DFT results

Within r²SCAN, Ag8 As1 P1 Sb1 [C2] (remark: doubtful: the cell and its end members may not have kept one structure) is found to have an energy of mixing from Ag8SbP2 and Ag8SbAs2 in the C2/m structure of 2.398 meV/atom.